Calculated properties

Compound  Space group  Functional  Mean electron mass [electron masses]
MoSeTe  R3m  PBE+D3(BJ)  0.49